Simulation summary

Co₅Cu (space group C2/m, no. 12) was studied in GGA-PBEsol, where its magnetic moment equals 1.3 μB per atom.
Within MACE-MPA-0 (machine-learned potential), Li₉Mg₂O₃Zn (space group P3̄m1, no. 164) is found to have a volume of 13 Å³ per atom.
Ba2SBr2 (space group R-3m) was studied in DD-RSH-CAM, where its theoretical band gap equals 5.4 eV.
K3Mg2F7 (space group I4/mmm) was studied in LAK, where its theoretical smallest direct gap equals 7.654 eV.
Within r²SCAN, Al₅Ru₆Ti (space group Cmmm, no. 65) is found to have a formation energy of -0.8 eV per atom.
Within EAM (force field), Ag₃Cu₇ (space group C2/m, no. 12) (remark: without LO-TO splitting) is found to have a highest zone-center phonon of 224 cm⁻¹.
Within r2SCAN+rVV10, Co₇Ti₂ (space group C2/m, no. 12) (remark: doubtful) is found to have a magnetic moment of 1.1 μB per atom.
Within PET-OMat-S (machine-learned potential), C₂Fe₃Ga (space group P6₃/mmc, no. 194) (remark: without LO-TO splitting) is found to have a highest zone-center phonon of 622 cm⁻¹.
Within r²SCAN, CsS₂Sc (space group P6₃/mmc, no. 194) is found to have an elastic constant C33 of 108.9 GPa, an elastic constant C44 of 27.88 GPa, a Poisson's ratio (Hill average) of 0.247, a longitudinal speed of sound in a polycrystal of 4.856 km/s, a transverse speed of sound in a polycrystal of 2.816 km/s and an elastic Debye temperature of 314.5 K.
Within PET-OMat-S (machine-learned potential), Nb4V2Mo3 (space group P-3m1) is found to have a bulk modulus of 193 GPa.
ordered GeSe₀.₅Te₀.₅ (space group Pmn2₁, no. 31) ((010) biaxial strain, ε = +2.4%) was studied in GW (G₀W₀@HSE06), where its theoretical smallest direct gap equals 1.202 eV.
InLuSr₂Te₄ (space group P2/m, no. 10) (under 2 GPa pressure) was studied in r²SCAN, where its reflectance at 589 nm equals 31.03 %, its refractive index at 589 nm equals 3.392, its extinction coefficient at 589 nm equals 0.619, its refractive index at 193 nm equals 1.242 and its extinction coefficient at 193 nm equals 2.159.